Computed values

Calculations on an O atom (bonded to 1 In, 1 Ga and 1 Zn; 2.55 Å from the defect) at interstitial H (charge -1; as H on metal; nearest metals Ga at 1.6 Å, Zn at 2.3 Å, Zn at 2.5 Å, In at 3.1 Å and Ga at 3.1 Å) in a-InGaZnO<sub>4</sub> obtained at a quenching rate of 270 K ps⁻¹ with LAK on r2SCAN geometries (remark: such values missed their lab check; a learned potential made the glass; usually not the lowest form at this charge; the sign means little, as η is near 1) yield an electric quadrupole coupling constant C_Q of the O-17 nucleus of -3.46 MHz.